Compound  Space group  Case  Functional  Remark  Result
2H-MoTe2  P6_3/mmc, #194  sheared by +4.5% between the [11-20] and [0001] axes  r2SCAN+rVV10  -  strain energy per atom 2.825 meV per atom; stress in shear 0.744 GPa
Nb7Co6 μ phase  -  -  mTASK  -  density of electronic states g(E) within roughly 0.4 eV on either side of the Fermi level 0.947 states/eV per atom
Sc4Ni6SiGe  P-3m1  -1.6% uniaxial strain along [11-20]  PBEsol  -  V/N 14 Å3/atom
Ag5Zn3  Amm2  -  PET-OMat-S (machine-learned potential)  without LO-TO splitting  highest Γ-point phonon frequency 173 1/cm